First-principles data

When Ga incorporated on the Pt sublattice (next to 4 Au and 8 Pt) in CrPt6Au (P4/mmm) (substituted fraction x = 1/24) is calculated with PBEsol, the density of states within about 0.4 eV of the Fermi level is 1.004 states/eV per atom, the spin polarisation near the Fermi level is 32.49 % and the largest spin moment on one atom is 2.202 μB. When Mg2Sc2Cu (I4/mmm) is calculated with HISS (remark: doubtful: the average over energy may be far from the value at the Fermi level itself, and can even change the other way), the density of states within about 0.4 eV of the Fermi level is 0.447 states/eV per atom. We ran r2SCAN on a neutral missing Ti atom in HfTiN2 (I41/amd) (cell size N_atoms = 32) and found that its density of states within about 0.4 eV of the Fermi level is 0.344 states/eV per atom. We ran r2SCAN on SnSi3C2Ge2 (Pm) and found that its density of states within about 0.4 eV of the Fermi level is 0.063 states/eV per atom. When IrNiCu2Ag3 (Cm) is calculated with HSE06, the density of states within about 0.4 eV of the Fermi level is 0.416 states/eV per atom and the energy of mixing from IrNiCu5 and IrNiAg5 in the Cm structure is 54.41 meV/atom. When Ti substituting for Hf (8-fold site) in Hf5Ge3 (P63/mcm) (10% Ti) is calculated with PBEsol+SOC, the density of states within about 0.4 eV of the Fermi level is 0.547 states/eV per atom. When a neutral Pt vacancy in SrMgPt2Sn (I-4m2) (25-atom cell) is calculated with rev-vdW-DF2, the density of states within about 0.4 eV of the Fermi level is 0.494 states/eV per atom. When Hf3Si2 (P4/mbm) is calculated with HISS, the density of states within about 0.4 eV of the Fermi level is 0.456 states/eV per atom.